How well do first-principles methods describe LiGd3GeS7 (P63)?

Lattice constant c: calculated: PBE+U 5.893 Å | measured: 5.753 Å (hexagonal)
Lattice constant a: calculated: PBE+U 9.938 Å | measured: 9.9 Å (hexagonal)